Computed values

IrGe (F$\bar{4}$3m) / MACE-MPA-0 (machine-learned potential) / Hill-averaged shear modulus G$_H$ 14.79 GPa / E$_{Hill}$ 42.88 GPa / energy per atom referenced to the Pnma structure 459.4 meV atom⁻¹ / isotropic Poisson ratio (VRH) 0.449 / longitudinal sound velocity v$_l$ (polycrystalline) 3.905 km s⁻¹ / transverse elastic wave velocity in the polycrystal 1.185 km s⁻¹